At the the study of a defect in HSE06 (with r2SCAN+rVV10's lattice and size correction) level, interstitial hydrogen in Ge7SnTe8 in R3m shows a formation energy of interstitial H⁺ at the valence-band top, from H2 gas, by HSE06 of 1.80 eV. According to the study of a defect in HSE06 (with r2SCAN's lattice and size correction), interstitial H in Ag2CdSnTe4 in I-42m has a formation energy of interstitial H⁺ at the valence-band top, from H2 gas, by HSE06 of 1.10 eV.